Relaxed structures from a DFT study of the reaction N2H4* → NH2NH* + H* on Ir(111) precovered with 7.8 Cl per nm²

They can include metastable forms and reference structures, such as a clean host or a free molecule. Learned potentials proposed many of the starting structures, and made any amorphous part.

A slab (Cl8Ir96), relaxed in rev-vdW-DF2 with the first 64 atoms held:
104
Lattice="10.9144 0 0 -5.4572 9.4522 0 0 0 27.5" pbc="T T F"
Ir 1.364 0.788 6
Ir 4.093 0.788 6
Ir 6.822 0.788 6
Ir 9.55 0.788 6
Ir 0 3.151 6
Ir 2.729 3.151 6
Ir 5.457 3.151 6
Ir 8.186 3.151 6
Ir -1.364 5.514 6
Ir 1.364 5.514 6
Ir 4.093 5.514 6
Ir 6.822 5.514 6
Ir -2.729 7.877 6
Ir 0 7.877 6
Ir 2.729 7.877 6
Ir 5.457 7.877 6
Ir 0 0 8.228
Ir 2.729 0 8.228
Ir 5.457 0 8.228
Ir 8.186 0 8.228
Ir -1.364 2.363 8.228
Ir 1.364 2.363 8.228
Ir 4.093 2.363 8.228
Ir 6.822 2.363 8.228
Ir -2.729 4.726 8.228
Ir 0 4.726 8.228
Ir 2.729 4.726 8.228
Ir 5.457 4.726 8.228
Ir -4.093 7.089 8.228
Ir -1.364 7.089 8.228
Ir 1.364 7.089 8.228
Ir 4.093 7.089 8.228
Ir 0 1.575 10.456
Ir 2.729 1.575 10.456
Ir 5.457 1.575 10.456
Ir 8.186 1.575 10.456
Ir -1.364 3.938 10.456
Ir 1.364 3.938 10.456
Ir 4.093 3.938 10.456
Ir 6.822 3.938 10.456
Ir -2.729 6.301 10.456
Ir 0 6.301 10.456
Ir 2.729 6.301 10.456
Ir 5.457 6.301 10.456
Ir -4.093 8.665 10.456
Ir -1.364 8.665 10.456
Ir 1.364 8.665 10.456
Ir 4.093 8.665 10.456
Ir 1.364 0.788 12.684
Ir 4.093 0.788 12.684
Ir 6.822 0.788 12.684
Ir 9.55 0.788 12.684
Ir 0 3.151 12.684
Ir 2.729 3.151 12.684
Ir 5.457 3.151 12.684
Ir 8.186 3.151 12.684
Ir -1.364 5.514 12.684
Ir 1.364 5.514 12.684
Ir 4.093 5.514 12.684
Ir 6.822 5.514 12.684
Ir -2.729 7.877 12.684
Ir 0 7.877 12.684
Ir 2.729 7.877 12.684
Ir 5.457 7.877 12.684
Ir 0.01 0.005 14.886
Ir 1.37 2.339 14.917
Ir 9.546 2.353 14.87
Ir -2.728 4.724 14.874
Ir 0.004 4.726 14.877
Ir 2.734 4.713 14.875
Ir 5.461 4.72 14.918
Ir -4.078 7.087 14.878
Ir -1.368 7.102 14.926
Ir 1.375 7.097 14.925
Ir 4.092 7.085 14.876
Ir 2.725 9.444 14.938
Ir 4.103 2.348 14.97
Ir 6.817 2.353 14.958
Ir -2.714 9.451 14.965
Ir 0.006 9.451 14.989
Ir -1.321 3.95 17.029
Ir 1.333 3.941 17.036
Ir 5.469 6.295 17.019
Ir 4.094 8.648 17.04
Ir -0.012 1.6 17.082
Ir 2.701 1.579 17.14
Ir 8.207 1.584 17.089
Ir 4.08 3.944 17.091
Ir 6.85 3.944 17.089
Ir -2.688 6.264 17.087
Ir 0.01 6.272 17.054
Ir 2.709 6.258 17.087
Ir -4.074 8.662 17.067
Ir 5.475 1.595 17.176
Ir -1.37 8.633 17.158
Ir 1.401 8.629 17.15
Cl 5.483 7.93 18.989
Cl 9.512 1.823 19.125
Cl 7.554 5.046 19.14
Cl 3.392 5.072 19.135
Cl 2.268 1.769 19.401
Cl 5.626 1.882 19.446
Cl -1.54 8.256 19.421
Cl 1.744 8.402 19.418
